## BiSbSeTe2, nanosheet
GGA-PBE results
conduction band minimum below the vacuum level: 4.5 eV

## Ag2Se [P212121], (100) surface, 6.7 Å film
revPBE results
conduction band minimum below the vacuum level: 4.5 eV

## MgGeN2 [P3m1], (11-20) surface, 12.8 Å film
r²SCAN results
conduction band minimum below the vacuum level: 3.8 eV

## PtMoS3Se [#6], nanosheet, 3 layers
rVV10 results
remark: doubtful
conduction band minimum below the vacuum level: 5.5 eV